Simulation summary

We ran rVV10 on Cu3PS4 [Pm] (+1.6% biaxial strain in the (001) plane) and found that its electronic DOS in a window of about ±0.2 eV centered on the Fermi energy is 0.426 states/eV per atom.
When scandium orthoaluminate [R3c, No. 161] is calculated with DFT (LDA), the calculated energy gap is 4.76 eV.
When AlInN3Sc [I4mm, No. 107] is calculated with DFT (PBEsol) (remark: doubtful), the one-third of the trace of the high-frequency dielectric tensor is 9.200.
We ran DFT (PBEsol) on elemental silicon [Ia-3, No. 206] (remark: doubtful) and found that its Voigt–Reuss–Hill shear modulus is 66.08 GPa, its E_VRH is 160.1 GPa, its ν (Hill average) is 0.211, its calculated Vickers hardness (empirical relation) is 9.978 GPa, its vL (polycrystal) is 8.350 km s⁻¹ and its isotropic aggregate VS is 5.053 km s⁻¹. Experimentally, Si (Fd-3m) has a shear modulus of 66.2 GPa, a Young's modulus of 160 GPa (298 K), a Poisson's ratio of 0.223, a microindentation hardness of 1150 kgf/mm² and a transverse speed of sound of 5.41 km/s. Experimentally, Si (cubic, Fd-3m) has a longitudinal speed of sound of 9 km/s.